Simulation summary

cubic AlIrZrBe (P4̄3m, no. 215) | r²SCAN-L | R at 589 nm 46.97 % | real refractive index (589 nm) 4.374 | extinction coefficient at 589 nm 2.028 | real refractive index (193 nm) 1.672 | extinction coefficient at 193 nm 2.730
Ti2Pd2GaSb (Ama2), at 10 GPa | r2SCAN meta-GGA | V/N 17.4 Å³ per atom
MoReSe4, sheet | DFT (PBEsol) | workfunction 4.34 eV
monoclinic K₃Cs₃H₄F₂ (C2, no. 5) | HSE06 hybrid DFT (remark: doubtful) | electron effective mass m* 0.79 m0